Simulation summary

Y4FeGe8 (Pmm2), neutral Ge vacancy (site 4 of 8), 26-atom cell, from the pure elements
functional: r2SCAN
formation energy: 1.2 eV

ZrPd9Sb2 (P4/mmm, #123)
functional: AM05
density of states within about 0.4 eV of the Fermi level: 0.473 states/eV per atom

(11-20) ordered MgSe0.5Te0.5 surface (P3m1, #156), film thickness 13.2 Å
functional: HISS
ionization potential: 6.7 eV

Fe2Pt5Ni3 (P4/mmm, #123), substitutional Cu impurity at the Ni site (Cu_Ni) (site 1 of 2), with 8.33% copper
functional: PBEsol
density of states within about 0.4 eV of the Fermi level: 1.244 states/eV per atom
spin polarisation near the Fermi level: -25.19 %
net spin moment of the cell: 36.33 μB
largest spin moment on one atom: 2.912 μB